First-principles data

crystal & symmetry & method & remark & average electron effective mass [m_e] \\
\hline
Mg$_4$TeO$_7$ & No. 146 & HSE06 & - & 1.65 \\
Pb5S4Se & R3m & PBEsol & - & 0.60 \\
Y$_2$Si$_2$Se$_7$ & No. 12 & r2SCAN+rVV10 & - & 0.32 \\
CsRbPtH2 & R3m & WC & - & 0.70 \\
KAgAcScSe$_4$ & No. 10 & PBEsol & - & 0.52 \\
Sc$_2$SnSeS$_3$ & No. 8 & PBEsol & doubtful: the gap is so narrow that the bands may be inverted & 0.39 \\
Ga$_4$B$_3$P$_7$ & No. 160 & PBEsol & - & 0.32 \\
Mg$_2$AgAlSe$_4$ & No. 121 & HISS & - & 0.20 \\
Cd$_2$Ga$_2$S$_5$ & No. 164 & BEEF-vdW & - & 0.17 \\
AgAlGeSeS$_3$ & No. 1 & r2SCAN+D3(BJ) & - & 0.29 \\
TlAsTe$_2$ & No. 160 & LAK & doubtful: the gap is so narrow that the bands may be inverted & 0.17 \\
GaAl$_3$Sb$_2$As$_2$ & No. 25 & WC & - & 0.08 \\
Mg5SSeTe3 & R3m & SCAN+rVV10 & - & 0.24 \\
SrBe2PAs & I4mm & LDA (VWN) & - & 0.61 \\
Pb$_2$Sb$_2$O$_7$ & No. 12 & PBEsol & doubtful & 0.53 \\
Hf2ZrPbO8 & I-4 & AK13 & - & 1.06 \\
Na$_2$SnTeO$_6$ & No. 148 & PBEsol & - & 0.53 \\
Cu$_2$GaAlTe$_2$Se$_2$ & No. 5 & r2SCAN & - & 0.12 \\
pyrochlore Lu$_2$Zr$_2$O$_7$ & - & r2SCAN & - & 0.60 \\
CsCaH$_2$F & No. 123 & r2SCAN & - & 0.46 \\
Ba3SrTa2Se9 & P-3m1 & TM & doubtful: the gap is so narrow that the bands may be inverted & 0.24 \\
Rh$_4$SbAs$_3$Se$_4$ & No. 146 & r2SCAN+SOC & - & 0.34 \\
ordered In$_{0.8}$Ga$_{0.2}$N & No. 166 & r2SCAN+D3(BJ) & - & 0.11 \\
LiZn$_2$AlO$_4$ & No. 121 & PBEsol & - & 0.32 \\
Lu$_5$YO$_9$ & No. 157 & PBEsol & - & 0.41 \\
NaRa$_2$O$_6$Br & No. 225 & r2SCAN+D3(BJ) & - & 0.47 \\
Zn2Ge2P3As & C2 & PBEsol & doubtful & 0.22 \\
Hg3Zn2S4Te & R3m & HISS & - & 0.12 \\
ZrRhP & No. 216 & mBJ & - & 0.40 \\
BaSrCa$_2$Bi$_2$O & No. 107 & vdW-DF3-opt2 & - & 0.14 \\
NaRhSe$_2$ & No. 160 & TASK & - & 0.38 \\
ZrRuIrAl & No. 216 & r2SCAN+rVV10 & doubtful: the gap is so narrow that the bands may be inverted & 0.11 \\